## WO(CH3)Cl3 adsorbed on the W (110) facet
rev-vdW-DF2 results
remark: some starts fell apart, so it may be short-lived
shortest bond from adsorbate W to surface W: 2.63 Å
shortest bond from adsorbate C to surface W: 2.47 Å
shortest bond from adsorbate H to surface W: 2.01 Å
shortest bond from adsorbate Cl to surface W: 2.44 Å
shortest bond from adsorbate O to surface W: 2.07 Å
W-C bond length within the adsorbate: 2.19 Å